DFT results

Crystal & Symmetry & System & Method & Result \\
\hline
C₆H₈N₂O₂ & P2₁/c & at a pressure of 6 GPa & LDA & calculated minimum direct energy gap 2.053 eV \\
NO₃Sr₂Ta & Immm & biaxial ε∥ = +1.5%, (001) plane & HSE06 & calculated minimum direct energy gap 1.797 eV; elastic strain energy 6.152 meV atom⁻¹; mean in-plane stress (negative in compression) 4.533 GPa \\